Simulation summary

Calculations on EuLi₄P₃ (space group #123) with DFT (PBEsol) yield a density of states within about 0.2 eV of the Fermi level of 0.490 states/eV per atom, a spin polarisation near the Fermi level of 43.98 %, a shear modulus (Hill average) of 38.57 GPa, a Young's modulus (Hill average) of 91.12 GPa, an elastic constant C11 of 104.5 GPa and an elastic constant C12 of 28.09 GPa.

Calculations on PtNi₂CuRu₄ (space group #99) with HSE06 hybrid DFT yield a density of states within about 0.2 eV of the Fermi level of 0.787 states/eV per atom, a shear modulus (Hill average) of 121.2 GPa, a Young's modulus (Hill average) of 316.7 GPa, an elastic constant C11 of 419.0 GPa, an elastic constant C12 of 222.5 GPa and an elastic constant C13 of 215.1 GPa.

With DFT (PBEsol), we obtain for Zr₄PtCu (space group #97) (+2% biaxial strain in the (100) plane) a density of states within about 0.2 eV of the Fermi level of 1.092 states/eV per atom, an energy relative to the unstrained cell of 6.524 meV/atom and a mean in-plane stress, positive in tension of 2.634 GPa.

With DFT (PBEsol), we obtain for Pt₅InAl₄ (space group #123) a density of states within about 0.2 eV of the Fermi level of 0.302 states/eV per atom.